{"compound": "Mg + Ru system (two neutral atoms in free space)", "system": "zero of energy at infinitely separated atoms, lowest electronic state obtained", "method": "scalar-relativistic MP2", "remark": "not checked against measurements", "interatomic potential at 0.7 Å [eV]": 346.7, "interatomic potential at 0.8 Å [eV]": 220.5, "interatomic potential at 0.9 Å [eV]": 141.5, "interatomic potential at 1 Å [eV]": 90.42, "interatomic potential at 1.1 Å [eV]": 57.40, "interatomic potential at 1.2 Å [eV]": 36.57}
{"compound": "an isolated pair of neutral Se and Te atoms", "system": "lowest electronic state found, relative to the separate atoms", "method": "scalar-relativistic MP2", "remark": "not checked against measurements", "interatomic potential at 0.35 Å [eV]": 7120.7, "interatomic potential at 0.8 Å [eV]": 532.6, "interatomic potential at 0.9 Å [eV]": 326.4, "interatomic potential at 1 Å [eV]": 205.9, "interatomic potential at 1.1 Å [eV]": 133.8, "interatomic potential at 1.2 Å [eV]": 88.47}
{"compound": "Mg + Sb system (two neutral atoms in free space)", "system": "zero of energy at infinitely separated atoms, lowest electronic state obtained", "method": "scalar-relativistic r2SCAN", "remark": "not checked against measurements", "interatomic potential at 2 Å [eV]": 2.002, "interatomic potential at 2.2 Å [eV]": 0.395, "interatomic potential at 2.4 Å [eV]": -0.265, "interatomic potential at 2.6 Å [eV]": -0.618}
{"compound": "an isolated pair of neutral Si and Re atoms", "system": "lowest electronic state found, relative to the separate atoms", "method": "scalar-relativistic PBE0", "remark": "not checked against measurements; lacks spin-orbit coupling, which matters here", "interatomic potential at 1.5 Å [eV]": 10.30, "interatomic potential at 1.6 Å [eV]": 4.993, "interatomic potential at 1.8 Å [eV]": -0.792, "interatomic potential at 2 Å [eV]": -2.931}
{"compound": "Mo + Hf system (two neutral atoms in free space)", "system": "zero of energy at infinitely separated atoms, lowest electronic state obtained", "method": "scalar-relativistic PBE0", "remark": "not checked against measurements", "interatomic potential at 0.8 Å [eV]": 591.9, "interatomic potential at 0.9 Å [eV]": 349.9, "interatomic potential at 1 Å [eV]": 208.5}
{"compound": "Cr + Tl system (two neutral atoms in free space)", "system": "zero of energy at infinitely separated atoms, lowest electronic state obtained", "method": "scalar-relativistic PBE0", "remark": "not checked against measurements", "interatomic potential at 0.3 Å [eV]": 10726.8, "interatomic potential at 0.35 Å [eV]": 7131.2, "interatomic potential at 0.4 Å [eV]": 4859.3, "interatomic potential at 0.45 Å [eV]": 3428.5, "interatomic potential at 0.5 Å [eV]": 2489.3, "interatomic potential at 0.6 Å [eV]": 1366.7}
{"compound": "an isolated pair of neutral F atoms", "system": "lowest electronic state found, relative to the separate atoms", "method": "scalar-relativistic CCSD(T)", "remark": "not checked against measurements", "interatomic potential at 0.3 Å [eV]": 862.2, "interatomic potential at 0.35 Å [eV]": 597.4, "interatomic potential at 0.4 Å [eV]": 418.8, "interatomic potential at 0.5 Å [eV]": 211.8, "interatomic potential at 0.6 Å [eV]": 109.9, "interatomic potential at 0.7 Å [eV]": 56.76}
{"compound": "Na + Tl system (two neutral atoms in free space)", "system": "zero of energy at infinitely separated atoms, lowest electronic state obtained", "method": "scalar-relativistic r2SCAN", "remark": "not checked against measurements", "interatomic potential at 0.6 Å [eV]": 757.0, "interatomic potential at 0.7 Å [eV]": 448.9, "interatomic potential at 0.8 Å [eV]": 280.4}